When CrB-type NiB ((100) in-plane biaxial strain of -1.2%) is calculated with GGA-PBEsol, the DOS within ~0.2 eV of EF is 0.286 states/eV per atom, the mean Fermi speed is 4.424 10⁵ m/s, the ħω_p (directional average) is 4.803 eV, the orientationally averaged ρλ figure of merit is 11.44 10⁻¹⁶ Ω m², the strain energy is 2.752 meV per atom and the avg. in-plane stress (+ = tension) is -4.962 GPa.